We ran PBEsol on HgMg3S3Se [R3m] and found that its atomic volume is 24.1 Å^3/atom.

When Hg3Zn3Se4Te2 [Cm] (at 1 GPa) is calculated with PBEsol (remark: without LO-TO splitting), the maximum zone-center phonon frequency (no LO-TO splitting) is 215 cm^-1.

We ran r²SCAN+D3(BJ) on AuLaSe₂ [C2/m, monoclinic] and found that its lowest optical phonon frequency at Γ (imaginary shown as negative) is 37.25 cm^-1, its average high-frequency dielectric constant is 7.349 and its n∞ (orientational average) is 2.711.

We ran PBEsol on Cd4HgSSeTe3 [Cm] and found that its atomic volume is 30.9 Å^3/atom.

When HfZn2Ge [P4/mmm] is calculated with SCAN+rVV10, the enthalpy of formation is -0.36 eV atom⁻¹.

When AlCu₃Ni₂O₆ [C2/m, monoclinic] is calculated with r2SCAN, the avg. distance from Ni to its 6 NNs is 1.970 Å and the avg. distance from Al to its 6 NNs is 1.899 Å.

When AsBi₃Ge₂Hg₂ [C2, monoclinic] is calculated with HSE06, the DOS near EF (about ±0.2 eV) is 0.057 states/eV per atom.

When ordered ZnS₀.₇₅Se₀.₁₂₅Te₀.₁₂₅ [R3m, rhombohedral] is calculated with r2SCAN, the reciprocal of the direction-averaged inverse hole effective mass is 0.323 mₑ.